Simulation summary

When W transport along the coincidence interface of Rh(111) with TaN(0001) of WC type, Ta-terminated (16:13 heterointerface supercell, azimuthal angle 13.9°, misfit strain of 1.5% and 1.5% accommodated in TaN) is calculated with DFT (r2SCAN) (remark: this method missed its lab check; an idealized interface; metastable, as the host can rebuild around the defect), the energy of the pair of substitutional W and a vacancy on Rh sites above the most stable state of W there is 1.35 eV.